β-Ga2O3 (C2/m), S on O's site next to S on O's site, charge +1, spin 1/2, on the O site with 3 Ga at a mean 1.91 Å and the O site with 3 Ga at a mean 1.91 Å, about Ci symmetry, nucleus: Ga with 4 O at 1.83 to 1.86 Å, 4.77 Å from the atom with the most spin, mean of 2 alike; r²SCAN on HSE06 geometries (remark: this charge is never the stable one; the sign means little, as η is near 1); nuclear quadrupole coupling constant (NQCC) of gallium-69: -14.4 MHz
α-GaN, Mn–Sc defect pair (Mn_Ga–Sc_Ga), charge 0, spin 2, about Cs symmetry, nucleus: Ga with 4 N at 1.93 to 1.96 Å, 3.22 Å from the atom with the most spin, mean of 2 alike; r²SCAN on HSE06 geometries; nuclear quadrupole coupling constant (NQCC) of gallium-69: -6.91 MHz; Voronoi spin population of the atom: 0.014 electrons